LAK gives HfSn2NbS8 in C2/m, no. 12 (remark: doubtful: it includes the strain energy of another functional's geometry) a formation energy of -0.94 eV per atom.
PET-OMat-S (machine-learned potential) gives SrTeWO6 in P3, no. 143 (with the lattice vectors of BaTeWO6) a bulk modulus of 37 GPa.
PET-MAD-S 1.6 (machine-learned potential) gives Ta3TiC2Ge2 in P3m1, no. 156 a formation energy of -0.68 eV per atom.
r²SCAN gives ordered SrS0.5Te0.5 in P4/nmm, no. 129 a density of 3.776 g/cm³, a mean distance to the nearest neighbour of 2.942 Å, a lattice constant a of 5.291 Å, a lattice constant c of 10.52 Å and a mean distance from the S site to its 5 nearest neighbours of 2.836 Å.
rVV10 predicts that ordered GaSe0.75S0.25 in Pm, no. 6 has an energy relative to the Cm order with 39% unlike pairs of 0.392 meV/atom.
r²SCAN predicts that Ca3HfMoO7 in I4mm has a density of 5.301 g/cm³, a mean distance to the nearest neighbour of 2.103 Å, a lattice constant a of 3.973 Å, a lattice constant c of 20.11 Å and a mean distance from the Mo site to its 6 nearest neighbours of 1.998 Å.
PET-OMat-S (machine-learned potential) gives ZnCu2Al2Se6 in P1, no. 1 a lowest optical phonon at the zone centre (negative if imaginary) of 50.41 cm⁻¹.
HSE12 predicts that Pb6SiS8 in F-43m, no. 216 has a computed smallest direct gap of 3.089 eV.
TPSS gives Mg6MnAs2 in P-62m, no. 189 (uniaxial strain ε = -0.75% along [0001]) a volume of 20.1 Å³ per atom.
GGA-PBEsol predicts that LaZn3Al in I4mm, no. 107 (P = 8 GPa) has a volume of 17.7 Å³ per atom.
PET-OMat-S (machine-learned potential) gives RhCu6Pt in P-6m2 a volume of 12.7 Å³ per atom.
GGA-PBEsol predicts that TaAg8 in I4/mmm, no. 139 has a lattice constant a of 8.825 Å, a lattice constant c of 3.878 Å, a density of 11.48 g/cm³, a mean distance to the nearest neighbour of 2.829 Å, a shortest distance from Ag to its first shell of neighbours of 2.823 Å and a longest distance from Ag to its first shell of neighbours of 2.969 Å.